Calculated properties

clean (001) surface of anatase TiO2 with 7.0 O nm⁻² exchanged for Br at a ratio of 2 Br per O, 1.28 nm² surface cell by HSE06//r2SCAN+rVV10 (remark: a rebuilt layer, which a real surface needn't reach; the starting surface has a lower form) → shift of the vacuum level from the unmodified surface (against the potential deep in the slab) 1.05 eV
β-Ga2O3 (C2/m), (Vac_O–Zn_Ga) defect complex, charge 0, spin 1/2, on the O site with 3 Ga at a mean 1.91 Å and the Ga site with 6 O at a mean 2.00 Å, about C1 symmetry, nucleus: O with 3 Ga at 1.84 to 1.95 Å, 1.84 Å from the atom with the most spin by r2SCAN on HSE06 geometries (remark: this charge is never the stable one) → quadrupole coupling eQVzz/h of ¹⁷O 6.58 MHz, net spin on the atom (in its Voronoi cell) 0.059 electrons
α-cristobalite SiO2(101) with 4.9 single silanols per nm², reaction O-GaCl2* + H2O → O-GaCl(OH)* + HCl (co-reactant's ligand exchange; following O-H* + GaCl3 → O-GaCl2* + HCl; the grafted Ga is bonded to one O and one OH of the surface), 1.63 nm² cell by transition-state theory on rev-vdW-DF2//r2SCAN+rVV10 (remark: r2SCAN+rVV10 missed its lab check on barriers; a higher saddle may lie on the way) → log10 of the rate of crossing the barrier in s⁻¹ (from the gas at 1 Torr, per free site, 200 °C) -3.2, log10 of the rate of crossing the barrier in s⁻¹ (from the gas at 1 Torr, per free site, 300 °C) -2.4, log10 of the rate of crossing the barrier in s⁻¹ (from the gas at 1 Torr, per free site, 400 °C) -1.8, log10 of the rate constant of crossing the barrier in s⁻¹ (from the adsorbed state, 100 °C) -5.0, log10 of the rate constant of crossing the barrier in s⁻¹ (from the adsorbed state, 200 °C) -1.3, log10 of the rate constant of crossing the barrier in s⁻¹ (from the adsorbed state, 300 °C) 1.1
H/Si0.5Ge0.5(100)-(2×1) at a coverage of one H on each dimer atom, etch step (*Ge)(*Si)Ge(OH)2 + H2O(g) + H2O(g) → (*Ge)Ge(OH)3 + *SiH + H2O(g) (H2O breaking the Ge-Si back bond, with a second H2O as the proton's relay; once the site has reacted with 1 H2O), Ge site (starting bonds O 1.79, O 1.80, Si 2.40, Ge 2.44 Å) whose 2.40 Å bond is broken, cell area 1.22 nm² by RPBE//r2SCAN+rVV10 (remark: not checked against measurements; one random arrangement of the alloy) → co-adsorption energy of both molecules before reaction (negative if bound) -0.45 eV, reaction energy (from the separated reactants to the separated products) 0.44 eV, reaction energy (from the separated reactants to the adsorbed products, before desorption) 0.56 eV, desorption energy of the gaseous product -0.12 eV
Mn substituting for Si at the coincidence NiSi2–α-quartz interface (Si-terminated NiSi2(111), O-terminated SiO2(0001)), one impurity atom per 0.88 nm², near-coincidence match of 7:4 surface cells, in-plane rotation 19.1°, misfit accommodated by straining SiO2 2.4% and 2.4% by RPBE (remark: the same calculation in r2SCAN missed its lab check; an idealized interface, with no sites tried inside the SiO2; the partner has distorted; the conductor would break within itself first; the bare oxygen-rich face may have a lower form) → Rice-Wang change in the work of separation per solute atom (negative if embrittling) (solute on the NiSi2 fracture surface) -0.44 eV
diamond cubic Si, (Bi_Si–Au_Si) defect complex, total magnetic moment 0 μB for q = 0 and 1 μB for q = -1 by DFT-HSE06 (remark: the spin is unsure; such energies were too low in their lab check) → vertical emission energy if radiative (electron capture at charge 0) 0.30 eV, vertical photoionization energy (electron release from charge -1) 0.53 eV, vertical emission energy if radiative (hole capture at charge -1) 0.61 eV, vertical photoionization energy (hole release from charge 0) 0.83 eV
the gas-phase dissociative ionization e⁻ + Ti(SiH3)(NMe2)3 → Ti(NMe2)3⁺ + SiH3 + 2 e⁻ by PBE0-D3(BJ)//ωB97X-D3(BJ) (remark: not checked against measurements) → thermochemical threshold energy at 0 K 8.02 eV
In-Ga-O in the amorphous phase (In:Ga at. ratio 2:1), O atom (bonded to 3 In; 2.36 Å from the defect) at interstitial H (charge -1; as H on metal; nearest metals In at 1.9 Å, In at 2.0 Å, In at 2.3 Å, Ga at 3.2 Å and In at 3.3 Å) by DFT-r2SCAN (remark: such values missed their lab check; a learned potential made the glass; usually not the lowest form at this charge; the sign means little, as η is near 1) → quadrupole coupling C_Q of ¹⁷O -3.71 MHz, field-gradient asymmetry η 0.92
Tl-doped 3C-SiC (F-43m, 7.6×10²⁰ cm⁻³, 1.56% of C sites substituted), periodically repeated neutral dopants, lattice constants fixed at the undoped r2SCAN values by DFT-r2SCAN (remark: not checked against measurements) → mean linear lattice strain if the cell were freed 0.583 %, linear lattice strain per dopant density 7.71 Å³, computed change in the band gap from the dopants' lattice strain alone 0.011 eV
clean Ir(111), ordered monolayer of the thiol C6H5F9S (R-SH → RS* + ½ H2, R = 1H,1H,2H,2H-perfluorohexyl), surface density 2.24 molecules per nm², 1 in each cell by BEEF-vdW on rev-vdW-DF2 geometries (remark: not checked against measurements; a thicker slab probably binds a little more strongly) → reaction energy per molecule (from the uncoated surface and the gas, negative if favourable) -1.78 eV
Si/C co-doped Al0.75Sc0.25N (8.33% Si on metal sites, 8.33% C on anion sites) constrained to the flat-layered hexagonal geometry, zero pressure, one Al32Sc12Si4C4N44 SQS by r2SCAN+rVV10 (remark: not checked against measurements) → lattice constant a 3.379 Å, lattice constant c 4.299 Å
SnF4(001), reaction Sn(acnac)3* + F* → Sn vacancy + SnF(acnac)3(g) (acnac = 4-iminopent-2-en-2-olate) at a top Sn atom (originally bonded to 6 F), 1.65 nm² cell by RPBE//r2SCAN+rVV10 (remark: not checked against measurements; a state may be metastable) → desorption energy of the etch product 1.29 eV
O in-diffusion at Sc-terminated ScSi(010), axes c < a < b, 1.7 O atoms/nm², from the most stable surface site to the most stable site within 2.15 Å below the surface by BEEF-vdW + harmonic transition-state theory on rescaled rev-vdW-DF2 geometries and vibrations (remark: not checked against measurements; run without spin, though it may be magnetic) → log10 of the rate constant in s⁻¹ (200 °C) -13.2, log10 of the rate constant in s⁻¹ (300 °C) -8.7, log10 of the rate constant in s⁻¹ (400 °C) -5.6
wurtzite AlN with In on 16.7% of the cation sites and La on 16.7% of the cation sites, stress-free, one quasi-random Al32In8La8N48 cell by r2SCAN+rVV10 → volume per cation site 25.18 Å³, c/a ratio 1.601, mean internal parameter u 0.3820
CMo2 (Pbcn), Re diffusing by the vacancy mechanism, Mo-site substitution plus Mo vacancy, a < c < b cell convention by DFT-r2SCAN → Bader charge of Re (at the transition state) 0.50 e, magnetic moment of Re (at the transition state) 0.31 μB, relaxation volume (at the transition state) -2.4 Å³, shortest Re-C distance (at the transition state) 2.03 Å, shortest Re-Mo distance (at the transition state) 2.51 Å
monolayer MoS2, one impact of a neutral 5 eV F atom, normal incidence (polar angle 0°), impact parameter 0.1 Å to the highest Mo atom and 1.77 Å and 1.80 Å to two top-layer S atoms, slab temperature 0 K, depths below the host's topmost atom, negative above by r2SCAN molecular dynamics (remark: one trajectory, not a mean) → depth of the projectile (at 1.2 fs) -2.76 Å, depth of the projectile (at 9.6 fs) -2.13 Å, depth of the projectile (at 18.1 fs) -1.50 Å, depth of the projectile (at 27.3 fs) -0.88 Å, depth of the projectile (at 48.3 fs) -0.28 Å, depth of the projectile (at 81 fs) -0.75 Å
amorphous 3:2:1 indium-gallium-zinc oxide, Ga atom (bonded to 5 O; to 4 O without the defect; 3.65 Å from the defect) at interstitial H (charge -1; as a hydroxyl; nearest metals Ga at 2.4 Å, Ga at 2.5 Å, In at 2.6 Å, In at 2.9 Å and Ga at 3.3 Å) by HSE06 on r2SCAN geometries (remark: such values missed their lab check; a learned potential made the glass; metals trap two of the electrons, and in HSE06 such forms are almost never as stable as charge +1) → quadrupole coupling C_Q of ⁷¹Ga -13.6 MHz
In-Zn-O in the amorphous phase (In:Zn at. ratio 1:5), O atom (bonded to 1 In and 3 Zn; 3.75 Å from the defect) at an O vacancy holding one H (charge +1; as H on metal; the missing O was bonded to 1 In and 3 Zn; nearest metals Zn at 2.0 Å, Zn at 2.2 Å, In at 2.6 Å, Zn at 2.7 Å and Zn at 3.2 Å) by DFT-r2SCAN (remark: not checked against measurements; a learned potential made the glass; without the cell's charged background, about 0.2 eV higher per unit of positive charge; with the core hole its sign may differ) → initial-state O 1s binding-energy shift (relative to its element's mean in the defect-free film) 0.00 eV, initial-state O 1s binding-energy shift (relative to the same atom without the defect) 0.11 eV
H2O* on C2H5-precovered Ru(10-15), 5.9 C2H5 nm⁻², surface cell area 1.35 nm² by optB88-vdW//rev-vdW-DF2 (remark: the same calculation in rev-vdW-DF2 missed its lab check on clean surfaces; the layer has a lower arrangement that the search missed; the search may have missed a lower arrangement of the layer) → adsorption energy (negative if bound) -0.37 eV
a-HfSiO4, reaction Si-O + HBr → Si-Br + H-O of one molecule with one Si-O bond, bond with the minimum transition-state energy among those sampled by PBE0-D3(BJ) on r2SCAN+rVV10 geometries (remark: barely checked against measurements; a learned potential made the glass; probably about 0.2 eV too low, to judge by coupled cluster on molecules; the search is unsure in glasses with a metal; the molecule may have easier ways to react; counts from a state in which the molecule or bond has already parted; the attacked bond doesn't fully break; a higher saddle may lie on the way; the molecule is no longer intact at the start) → activation barrier (from the molecule's lowest state beside the bond) 0.57 eV
Ga-Zn-O in the amorphous phase (Ga:Zn at. ratio 1:1), Zn atom (neighbours O at 1.91, 1.94, 1.98 and 2.14 Å; nearest metal Ga at 2.76 Å; 2.2 Å from the defect) at interstitial H (charge +1; as a hydroxyl; nearest metals Zn at 2.2 Å, Zn at 2.5 Å, Ga at 2.7 Å, Zn at 2.7 Å and Ga at 2.8 Å) by DFT-r2SCAN (remark: such values missed their lab check; a learned potential made the glass; includes a lasting rearrangement of the glass) → quadrupole coupling C_Q of ⁶⁷Zn 26.8 MHz, field-gradient asymmetry η 0.83
NTi (Fm-3m), (100) cleavage through a layer of substitutional Al on Ti sites, 2.79 Al/nm² (1 per 4 in-plane primitive cells), charge-neutral cell, cleaved between planes 2.12 Å apart, Ti and N in the outermost layer of both faces by r2SCAN+rVV10 on r2SCAN geometries (remark: not checked against measurements) → change in the relaxed work of separation per Al atom (its segregation energy from the crystal to the new surface, negative if it embrittles) 0.15 eV, relative change in the relaxed work of separation (from the pure crystal's) 1.8 %, relaxed work of separation (both faces together) 3.64 J/m²
amorphous As2Se3, reaction Se-Se + H2O → Se-OH + H-Se of one molecule with one Se-Se bond, at one 2.36 Å bond picked as typical, with the attacked Se bonded to 1 Se and 1 As, and the leaving Se to 1 Se and 1 As at an angle of 108° to the bond by r2SCAN+rVV10 (remark: a learned potential made the glass) → computed gap of the cell at Γ (before the molecule comes) 1.40 eV, computed gap of the cell at Γ (with the molecule beside it, before it reacts) 1.42 eV, computed gap of the cell at Γ (in the product) 1.43 eV
In-Zn-O in the amorphous phase (In:Zn at. ratio 1:3), Zn atom (bonded to 4 O; 2.63 Å from the defect) at interstitial H (charge -1; as a hydroxyl; nearest metals In at 2.5 Å, Zn at 2.5 Å, Zn at 2.6 Å, Zn at 2.6 Å and Zn at 2.7 Å) by DFT-r2SCAN (remark: not checked against measurements; a learned potential made the glass; it may ionize in a larger cell; metals trap two of the electrons, and in HSE06 such forms are almost never as stable as charge +1; includes a lasting rearrangement of the glass; without the cell's charged background, about 0.2 eV higher per unit of positive charge; with the core hole its sign may differ) → initial-state Zn 1s binding-energy shift (relative to its element's mean in the defect-free film) 0.41 eV, initial-state Zn 1s binding-energy shift (relative to the same atom without the defect) 0.09 eV
amorphous In-Zn oxide (In:Zn = 5:1), In atom (bonded to 5 O at 2.07 to 2.16 Å), defect-free, quenched sample 3 by HSE06 on r2SCAN geometries (remark: such values missed their lab check, which had only other elements; a learned potential made the glass) → quadrupole coupling C_Q of ¹¹⁵In 259 MHz
β-N4Si3, Ta_i, overall spin moment 0 μB when the defect charge is -1, 1 μB when it is -2, metastable arrangement when it is -1 by DD-r2SCAN (remark: one charge is never the lowest (negative U); a lower electronic state was found; the same atoms are lower as another defect; such values missed their lab check) → vertical emission energy if radiative (electron capture at charge -1) 1.84 eV, vertical photoionization energy (electron release from charge -2) 3.02 eV, vertical emission energy if radiative (hole capture at charge -2) 3.93 eV, vertical photoionization energy (hole release from charge -1) 5.12 eV
excess chlorine atom in a-Ta50Si20N30, average over simulation cells, without tunneling correction by RPBE + harmonic transition-state theory on rescaled r2SCAN geometries and vibrations (remark: not checked against measurements; a site's energy may be too low, if the glass itself settled; a most stable site has a host atom moved to another place, and a lower one may have been missed; mostly host atoms move at a saddle, so the prefactor is poor; a lower path may have been missed; the glass itself settled at a site, which makes this unsure; the chain of hops may not join up in DFT; for H in metallic glasses such barriers are mostly above the measured ones; a learned potential made the glass; may be off by several orders of magnitude) → log10 of the diffusivity in m²/s (25 °C) -68.4, log10 of the diffusivity in m²/s (100 °C) -56.0, log10 of the diffusivity in m²/s (400 °C) -34.1
(1-102) face of alpha-phase Al2O3, hydroxylated to 4.1 terminally bound and 4.1 bridge-bonded OH per nm², N atom (bonded to 2 H and C, and to Al of the surface; donating 2 H bonds to O) of intact adsorbed aniline, adsorbed at an areal density of 0.82/nm² by HSE06 ΔSCF on r2SCAN+rVV10 geometries (remark: not checked against measurements) → core-level N 1s binding-energy shift (relative to N bonded to 2 H and C in gaseous aniline) -0.67 eV
zinc blende InP (F-43m), (Vac_P–C_P) defect complex, charge +1, spin 1/2, about Cs symmetry, nucleus: In with 3 P at 2.53 to 2.54 Å, with the most spin by DFT-HSE06 (remark: this charge is never the stable one; the isotropic part lacks core polarization) → principal ¹¹⁵In hyperfine value (smallest in size) 510 MHz, principal ¹¹⁵In hyperfine value (middle in size) 512 MHz, principal ¹¹⁵In hyperfine value (largest in size) 734 MHz
the reaction SiH4* + Br* → SiH3* + HBr* on Si-terminated hexagonal MoSi2(10-11) by harmonic transition-state theory on optB88-vdW//rev-vdW-DF2 (remark: the same calculation in rev-vdW-DF2 missed its lab check on barriers; the surface itself rearranges) → log10 of the forward rate constant in s⁻¹ (200 °C, per site at unit coverages) -6.6, log10 of the forward rate constant in s⁻¹ (300 °C, per site at unit coverages) -3.4, log10 of the forward rate constant in s⁻¹ (400 °C, per site at unit coverages) -1.1
H-adsorbed Au(100) (θ = 3.0 H/nm², initially adsorbate-free surface), 1.34 nm² surface cell by r2SCAN+rVV10 (remark: from a provisional projection) → mean ICOHP of the intact back bonds to Au before the modification (surface Au bonded to 1 H of the added atoms) -0.71 eV, mean ICOHP of the intact back bonds to Au after the modification (surface Au bonded to 1 H of the added atoms) -0.64 eV
Pca21-phase HfO2 doped with 3.12% La and 3.12% Y (cation-site basis) and containing 1.56% compensating O vacancies (O-site basis), no applied stress, random alloy modelled by one Hf30LaYO63 SQS, single-domain, axis convention: 1 the longest axis, 3 parallel to P on the fluorite-referenced branch by DFT-r2SCAN (remark: not checked against measurements) → elastic constant C44 91 GPa, elastic constant C55 84 GPa, elastic constant C66 121 GPa